{"compound": "Cs₂RbTlF₄", "space_group": "P2/m, #10", "method": "HSE12s", "theoretical E_gap [eV]": 5.4}